Calculated properties

DFT (PBEsol) run on NbV4MoC6 (P-6m2) finished: near-Fermi-level density of states (DOS, window half-width ≈ 0.4 eV) = 0.794 states/eV per atom, degree of spin polarisation around E_F = -0.50 %, highest spin moment of any atom = 0.120 Bohr magnetons